Task: estimate the TPSS result for MoCo$_2$Pt in I4/mmm (at 2.5 GPa).
Answer: net spin moment 0.00 μB/atom